DFT results

crystal & space group & method & result \\
\hline
C5H4O2 & Pna21 & r2SCAN+rVV10 & m*$_{h}$,b 15 mₑ; hole eff. mass (c direction) 27 mₑ \\
K2CuCl4·2H2O & P42/mnm & r²SCAN & hole effective mass m$_{h}$* in the (001) plane 3.2 mₑ; hole eff. mass (c direction) 5.2 mₑ \\
Ag3OsCl2F6 & C2/m & r²SCAN & hole effective mass m$_{h}$* at 19° to the [101] axis 1.5 mₑ; m*$_{h}$,b 2.0 mₑ; hole effective mass m$_{h}$* at 33° to the [10$\bar{1}$] axis 10 mₑ \\
Rb2PbS2 & P21/c & r2SCAN+rVV10 & hole eff. mass (4° from c) 2.1 mₑ; m*$_{h}$,b 2.5 mₑ; m* of holes at 4° from the normal to (100) 3.2 mₑ \\
nickel diselenite (NiSe$_{2}$O$_{5}$) & #15 & r2SCAN+U & hole eff. mass (c direction) 1.8 mₑ; effective mass of holes normal to the (100) plane 3.8 mₑ; m*$_{h}$,b 4.0 mₑ \\
CsTl2SbCl6 & R3 & r2SCAN+rVV10 & hole effective mass m$_{h}$* in the (001) plane 1.5 mₑ; hole eff. mass (c direction) 22 mₑ \\
Ba$_{3}$Sc$_{2}$O$_{5}$I$_{2}$ & #139 & r2SCAN+rVV10 & hole effective mass m$_{h}$* in the (001) plane 0.99 mₑ; hole eff. mass (c direction) 12 mₑ \\
Ce2I3Cl3 & #174 & r2SCAN+U & hole eff. mass (c direction) 2.7 mₑ \\
TlCa$_{2}$BiCl$_{8}$ & #10 & r2SCAN+rVV10 & hole effective mass along [10$\bar{1}$] 0.78 mₑ; m*$_{h}$,b 1.6 mₑ; hole effective mass m$_{h}$* at 4° to the [101] axis 15 mₑ \\
Ba4ErRu3O12 & Cm & r²SCAN & m*$_{h}$,b 9.4 mₑ; hole effective mass m$_{h}$* at 7° to the [101] axis 32 mₑ \\
Cs3Au2O4 & C2 & r²SCAN & m*$_{h}$,b 4.1 mₑ; m* of holes at 7° from the normal to (100) 6.8 mₑ; hole eff. mass (7° from c) 14 mₑ \\
Mg2CdPuO6 & R3 & r²SCAN & hole effective mass m$_{h}$* in the (001) plane 3.8 mₑ; hole eff. mass (c direction) 12 mₑ \\
MnGa$_{2}$I$_{2}$Cl$_{6}$ & #12 & r2SCAN+U+rVV10 & valence-band hole effective mass at an angle of 3° to the reciprocal axis c* 3.8 mₑ; valence-band hole effective mass at an angle of 3° to a 10 mₑ; m*$_{h}$,b 18 mₑ \\
NaMgGa(SO4)3 & R3c & r²SCAN & hole effective mass m$_{h}$* in the (001) plane 1.8 mₑ; hole eff. mass (c direction) 8.3 mₑ \\
ordered Sr$_{2}$FeW$_{0.5}$Mo$_{0.5}$O$_{6}$ & #2 & r2SCAN+U & hole effective mass m$_{h}$* at 15° from the b* axis 0.87 mₑ; valence-band hole effective mass at an angle of 12° to a 2.2 mₑ \\
Sr(OH)$_{2}$·H$_{2}$O & #26 & r2SCAN+rVV10 & hole eff. mass (c direction) 2.6 mₑ; hole effective mass along [100] 2.8 mₑ; m*$_{h}$,b 41 mₑ \\
Ag$_{2}$CdSiSeS$_{3}$ & #8 & r²SCAN & m*$_{h}$,b 0.56 mₑ; hole effective mass along [100] 1.1 mₑ; out-of-plane hole effective mass (⊥ ab) 11 mₑ \\
Tl$_{2}$SnI$_{4}$ & #65 & r2SCAN+rVV10 & hole eff. mass (c direction) 0.32 mₑ; hole effective mass along [100] 0.42 mₑ; m*$_{h}$,b 0.66 mₑ \\
Fr4KLiGa2F12 & R-3m & r²SCAN & hole effective mass m$_{h}$* in the (001) plane 23 mₑ \\
ordered Mg$_{2}$Sn$_{0.5}$Si$_{0.5}$ & #166 & r²SCAN & hole effective mass m$_{h}$* in the (001) plane 0.23 mₑ; hole eff. mass (c direction) 1.0 mₑ \\
LuCuB$_{5}$O$_{10}$ & #72 & r²SCAN & m*$_{h}$,b 4.1 mₑ; hole effective mass along [100] 13 mₑ; hole eff. mass (c direction) 16 mₑ \\
Cs3Ac2NpS6 & C2/m & r2SCAN+rVV10 & hole effective mass along [100] 25 mₑ; m*$_{h}$,b 34 mₑ \\
Sc$_{2}$Se$_{5}$O$_{13}$ & #2 & r2SCAN+rVV10 & hole effective mass m$_{h}$* at 9° to the [101] axis 1.1 mₑ; hole effective mass m$_{h}$* at 9° to the [1$\bar{1}$0] axis 3.7 mₑ; hole effective mass m$_{h}$* at 12° to the [11$\bar{1}$] axis 6.2 mₑ \\
Rb$_{2}$SmHoSe$_{4}$ & #10 & r2SCAN+rVV10 & hole effective mass along [100] 0.51 mₑ; m*$_{h}$,b 0.51 mₑ; out-of-plane hole effective mass (⊥ ab) 3.3 mₑ \\